hydroxylated monoclinic ZrO2(001), with 7.5 bridging OH per nm², surface Zr atom (bonded to 6 O, and to O of the adsorbate; 1.1 Å below the adsorbate-free surface's top heavy atom) beside the adsorbed product of the step O-HfCl3* + H2O → O-HfCl2(OH)* + HCl (earlier: HfCl4 binds at O-H and loses Cl as HCl), coverage 0.93 per nm²
functional: HSE06 ΔSCF on r²SCAN+rVV10 geometries
remark: its lab check passed, but had no case like this; its calibration, in a metal, may not carry over; the product may have lower forms; less sure for a transition metal in a compound
EB(Zr 3d5/2) (adsorbate-free surface E_vac = 0, calibrated to one experimental line): 186.94 eV